Q: What does r²SCAN give for a regular near-interface C-C bond in SiO2/polar-face 4H-SiC (model 4) (1.1 Å into the 4H-SiC from interface 1, the Si face, (0001), of 4H-SiC against SiO2, at a site bonded to 1 C + 3 Si, Fermi level at the VBM of 4H-SiC) (remark: one site in one model; not checked against measurements)?
A: The E_form in charge state q = 0, referenced to the as-built neutral configuration is 0.00 eV and the E_form in charge state q = -1, referenced to the as-built neutral configuration is 3.75 eV.

Q: What does HSE06 give for a normally bonded Si-Si pair near the interface between SiO2 and the (001) face of Si0.5Ge0.5 constrained to the Si in-plane lattice parameter (1.4 Å into the Si0.5Ge0.5 from interface 1, at a site bonded to 1 Ge + 1 O + 2 Si, Fermi level at the VBM of Si0.5Ge0.5) (remark: one site in one model; not checked against measurements)?
A: The E_form in charge state q = +2, referenced to the as-built neutral configuration is 2.16 eV, the E_form in charge state q = 0, referenced to the as-built neutral configuration is -0.01 eV and the E_form in charge state q = -1, referenced to the as-built neutral configuration is 0.86 eV.

Q: What does HISS give for non-defect Ge–Ge bond near the interface of Ge(001) covered by GeO2 (1.1 Å into the Ge from interface 1, at a site bonded to 3 Ge + 1 O, Fermi level at the VBM of Ge) (remark: one site in one model; not checked against measurements)?
A: The E_form in charge state q = 0, referenced to the as-built neutral configuration is 0.00 eV.

Task: estimate the r²SCAN result for a regular Si-Si bond near the interface of SiO2 on Si(001) under 1.5% biaxial compression (1.5 Å into the Si from interface 1, at a site bonded to 1 O + 3 Si, Fermi level at the VBM of Si) (remark: one site in one model; a lower state of another sort isn't counted; not checked against measurements).
Answer: E_form in charge state q = 0, referenced to the as-built neutral configuration 0.00 eV